Computed values

TASK on r2SCAN geometries predicts that Cl-substituted GaAs (F-43m, 3.12% Cl occupancy on the As site, 6.9×10²⁰ cm⁻³) (periodic dopants (q = 0, site sym. mm2), undoped r2SCAN cell, w/o SOC) (remark: not checked against measurements; one dopant per cell can't show mixed charge states) has a number of free carriers per dopant in the host's bands of 0.00.
ωB97X-D3(BJ) gives the gas-phase OA reaction Rh(hfac)(CO) + H₂O ⟶ RhH(hfac)(OH)(CO) (hfac: hexafluoroacetylacetonate) (remark: a species has a lower, rearranged form) a reaction entropy at 298 K and 1 bar of -153.5 J/(mol K) and a zero-point contribution to the reaction enthalpy of 4.9 kJ/mol.
r2SCAN+rVV10 predicts that SnS-type Janus monolayer PbSnS₂ having Sn–S atoms on the top face and Pb–S atoms on the bottom face (polar shift rotated to zigzag, polar-phase lattice parameters) (remark: not checked against measurements) has an energy relative to the polar form of 23.56 meV per 4-atom cell.
DFT-PBEsol predicts that the band of the symmetric Mo-O stretch of O bonded to Ir and Mo (one mode per cell) at the reacting site before the step MoO2Cl* → MoO2* + Cl* (earlier: MoO2Cl2 dissociates at its bond to Cl) on bare Ir(111) (1.0 nm² cell) (remark: not checked against measurements) has an infrared intensity (per cell, field normal to the surface) of 0.7 km/mol.
HSE06+rVV10 on r2SCAN+rVV10 geometries predicts that one Ag atom on free-standing pristine monolayer 1H-WSe₂, at 4% biaxial tension (landing site, 81 atoms in the sheet supercell) has a highest filled level relative to the vacuum (on the atom's side) of -4.33 eV and a lowest empty level relative to the vacuum (on the atom's side) of -4.12 eV.
harmonic transition-state theory on r2SCAN+rVV10//rev-vdW-DF2 gives the reaction SiCl4* → SiCl3* + Cl* on Si-terminated PtSi(011) (axes b < a < c) precovered with 5.7 Cl per nm² (in-plane cell area 1.58 nm²) (remark: the same calculation in rev-vdW-DF2 missed its lab check on clean surfaces' barriers; the barrier may be too high, as the path starts above the reactants' lowest state; the saddle has no imaginary mode on a rigid slab; the layer rearranges into a higher form than its reference, and a lower one may exist; may be too fast, as any rise to the separated fragments isn't counted) a log10 of the reaction probability per collision from the gas (300 °C, if the layer doesn't block it) of -21.3.
DFT-HSE06 predicts that the point defect Bi_W in tungsten trioxide (WO₃) (No. 14) has a distance from the Bi atom to its nearest neighbour, O (charge -3) of 2.15 Å and a displacement of the Bi atom from the lattice site (charge -3) of 0.09 Å.
LAK on r2SCAN geometries predicts that an H atom (neighbours Ga at 1.54 Å (which has 4 O); nearest O at 2.34 and 2.38 Å) at an O vacancy holding one H (charge -1; as H on metal; the missing O was bonded to 1 In and 2 Ga; nearest metals Ga at 1.5 Å, In at 1.6 Å, Ga at 2.3 Å, Ga at 3.3 Å and In at 3.4 Å) in amorphous In-Ga oxide (In:Ga = 1:2) (remark: such values missed their lab check, which had only other elements; a learned potential made the glass; metals trap two of the electrons, and in HSE06 such forms are almost never as stable as charge +1) has a quadrupole coupling C_Q of ²H of 0.076 MHz and a field-gradient asymmetry η of 0.10.
HSE06-D3//r2SCAN+rVV10 predicts that NF₃ on clean monoclinic HfO₂(001) (coverage 0.95 per nm², reacted: split into N (on O) and 3 × F (on Hf), 3 F-N bonds opened) (remark: not checked against measurements; the surface is metastable, as it has a lower form; other products may be lower) has a reactive adsorption energy from the gas (negative if exothermic) of -8.34 eV.
RPBE gives a single Fe adatom on TiN(111), with a full layer of NH in the places of the next N (remark: the same calculation in r2SCAN+rVV10 missed its lab check on barriers; an idealized termination) a hopping diffusion barrier in the easiest direction of 1.065 eV.
DFT-HSE06 gives Pd on Mg's site in MgO (Fm-3m) (net spin 1 μB at charge -1 and 0 μB at charge -2) (remark: such values missed their lab check) an emission width at 0 K (hole capture at charge -2) of 0.61 eV.
finite-field PBEsol gives those unreacted O-H bonds that were held in place (5 per cell) around the step O-H* + SiMe3(NMe2) → O-SiMe3* + HNMe2 on hydroxylated monoclinic ZrO2(-111), with 4.5 bridging OH per nm² (1.3 nm² cell) (remark: not checked against measurements; each bond is taken as a local mode) a summed infrared intensity of their stretches (before the step, field normal to the surface) of 24 km/mol.
DFT-PBEsol predicts that a single Ir adatom on Au(111) under 1.5% of biaxial compression (remark: the same calculation in r2SCAN+rVV10 missed its lab check on metal adatoms; functionals disagree on its spin) has an adsorption energy from the free atom (negative if bound) of -4.275 eV.
LAK on r2SCAN geometries gives a Ga atom (bonded to 4 O; 3.42 Å from the defect) at interstitial H (charge -1; as H on metal; nearest metals Zn at 1.6 Å, In at 1.9 Å, Ga at 2.5 Å, Ga at 3.0 Å and Ga at 3.4 Å) in amorphous mixed oxide of indium, gallium and zinc in the atomic proportions 1:1:2 (remark: such values missed their lab check; a learned potential made the glass; usually not the lowest form at this charge; includes a lasting rearrangement of the glass; the sign means little, as η is near 1) a quadrupole coupling C_Q of ⁷¹Ga of 10.3 MHz.
PBEsol at r2SCAN's lattice gives the Oᵢ-Ti_Si complex in 4H-silicon carbide (No. 186) (4H host, defect with charge +1 and Cs point-group symmetry) a bond length O-C (at the defect) of 1.374 Å.
r2SCAN on HSE06 geometries gives the Y_Zr-La_Zr complex in zircon (ZrSiO₄) (charge 0, spin 1, about C1 symmetry, nucleus: O with 1 Si at 1.62 Å, 1 Zr at 2.17 Å and 1 Y at 2.62 Å, 6.99 Å from the atom with the most spin) (remark: the defect's images may have set the spin's place; in a test radical the isotropic part was over 25% off the all-electron value) an isotropic ¹⁷O hyperfine coupling a of -23.6 MHz and an axial ¹⁷O hyperfine coupling b (A∥ = a + 2b) of -31.3 MHz.
RPBE + harmonic transition-state theory on rescaled r2SCAN geometries and vibrations gives an added fluorine atom in amorphous Mo₂C (average over structural realizations, tunnelling omitted) (remark: not checked against measurements; a site's energy may be too low, if the glass itself settled; a most stable site has a host atom moved to another place, and a lower one may have been missed; an unconverged hop may be higher; for H in metallic glasses such barriers are mostly above the measured ones; a learned potential made the glass; may be off by several orders of magnitude) a log10 of the diffusivity in m²/s (25 °C) of -43.0 and a log10 of the diffusivity in m²/s (100 °C) of -35.7.
ωB97X-D3(BJ) predicts that the reactant complex (RC) of Rh(Me-amd)(CO)₂ + CH₃OH → RhH(Me-amd)(CH₃O)(CO)₂, a gas-phase oxidative addition (singlet; Me-amd: N,N'-dimethylacetamidinate) has an entropy at 298 K and 1 bar relative to the separated reactants of -142.5 J/(mol K) and a total Hirshfeld charge on the first reactant's atoms of 0.05 e.
B2GP-PLYP-D3(BJ)//ωB97X-D3(BJ) predicts that the gas-phase dissociative electron attachment e⁻ + MoCl4(thf)2 → MoCl4(thf)⁻ + THF (thf: tetrahydrofuran) (remark: not checked against measurements) has a thermochemical threshold energy at 0 K of -1.63 eV.
DFT-r2SCAN gives an extra Mo atom in amorphous Sc2O3 (charge +6, mean over cells' lowest sites) (remark: this method missed its lab check; a learned potential made the glass) a distance from Mo to its nearest atom of 1.85 Å.
DFT (LDA) gives Be-doped wurtzite ZnO with Be on 25% of cation sites ((0001) epitaxial film, -1% biaxial strain, alloy modeled by one Zn₃₆Be₁₂O₄₈ SQS, polarization reversal of 48 formula units along the lowest path found without constraints) (remark: not checked against measurements) a switching barrier of 58.0 meV per formula unit.
r2SCAN on r2SCAN+rVV10 geometries gives an F atom (in F3S, which has no bond to the surface; bonded to S; F-S 1.58 Å) of reacted SF6 (split into F3S (with no bond to the surface), F (on In), F (on As) and F (on Ga)) on bare In0.5Ga0.5As(110) (coverage 0.69 per nm²) (remark: the alloy is an ordered stand-in; other products may be lower; less sure, as electrons probably drifted into a level that the hole pulls down) a Bader charge of F (with the core hole, counting its charge) of 0.04 e and an adsorbate's gain of Bader electrons with the core hole (which overstates the charge transfer) of 0.29.
G0W0@ωB97X-D3(BJ)//ωB97X-D3(BJ) gives gaseous Al(hfac) (name: (hexafluoroacetylacetonato)aluminium) (remark: not checked against measurements) a binding energy of occupied level 14 (counted from the highest, with levels of like energy grouped) of 18.0 eV, a binding energy of occupied level 15 (counted from the highest, with levels of like energy grouped) of 19.2 eV, a binding energy of occupied level 16 (counted from the highest, with levels of like energy grouped) of 19.5 eV, a binding energy of occupied level 17 (counted from the highest, with levels of like energy grouped) of 20.9 eV, a binding energy of occupied level 18 (counted from the highest, with levels of like energy grouped) of 21.7 eV and a binding energy of occupied level 19 (counted from the highest, with levels of like energy grouped) of 22.6 eV.
harmonic transition-state theory on r2SCAN+rVV10//rev-vdW-DF2 gives SiH₂Cl₂* → SiHCl₂* + H* on Co/Si-terminated CoSi(100) with 1.9 EtCp/nm² preadsorbed (in-plane cell area 1.56 nm²) (remark: the same calculation in rev-vdW-DF2 missed its lab check on clean surfaces' barriers; the slab's lower magnetic state isn't used) a log10 of the backward rate constant in s⁻¹ (300 °C, per site at unit coverages) of 11.6 and a log10 of the reaction probability per collision from the gas (300 °C, if the layer doesn't block it) of 0.0.